Simulation summary

With r2SCAN+rVV10, we obtain for a free-standing (112) film of 8 cation layers cut from tetragonal (P42/nmc) ZrO2 (indexed on a 3.6 × 3.6 × 5.2 Å cell, at +3% biaxial strain, bare) (remark: not checked against measurements; it may have no barrier to the lower form; only metastable) a separation of cation layers 1 and 2 (layer 1 outermost, mean of the two faces) of 1.379 Å, a separation of cation layers 2 and 3 (layer 1 outermost, mean of the two faces) of 1.962 Å, a separation of cation layers 3 and 4 (layer 1 outermost, mean of the two faces) of 1.670 Å and a separation of cation layers 4 and 5 (layer 1 outermost, mean of the two faces) of 1.791 Å.
With r2SCAN+rVV10, we obtain for a polar o-phase (Pca21) HfO2 (011) film with 3 layers of metal ions and vacuum on both sides (polar axis: c, adsorbates: none, face labels: as-cut polarization) (remark: not checked against measurements; the film left that phase as it relaxed, and what it became depends on the search) a cation sublattice layer spacing L1–L2 (L1 at the positive face of the polarization P) of 1.767 Å and a cation sublattice layer spacing L2–L3 (L1 at the positive face of the polarization P) of 1.559 Å.